Computed values

hexagonal MnPt3 [P6_3/mmc, no. 194] by r²SCAN => net magnetization 1.21 Bohr magnetons per atom [experimental value: MnPt3 (Cu3Au type, Pm-3m): saturation moment per atom 1.03 μB (77 K)]
triclinic Bi3MgO8Zn2 [P-1, no. 2] by r²SCAN => net magnetization 0.04 Bohr magnetons per atom
monoclinic I4NaPu [C2/m, no. 12] by r²SCAN+rVV10 => net magnetization 0.00 Bohr magnetons per atom
orthorhombic As2Co2Ni3 [Ibam, no. 72] by r²SCAN => net magnetization 0.00 Bohr magnetons per atom
monoclinic Cl4FNp2O2 [C2/m, no. 12] by r²SCAN+U => net magnetization 0.56 Bohr magnetons per atom
TiTa5 [Cmmm] by r²SCAN => net magnetization 0.00 Bohr magnetons per atom
monoclinic NpO5Sr2 [C2/c, no. 15] by r²SCAN => net magnetization 0.00 Bohr magnetons per atom
trigonal AgCl6CsPu [P-31c, no. 163] by r²SCAN+U => net magnetization 0.44 Bohr magnetons per atom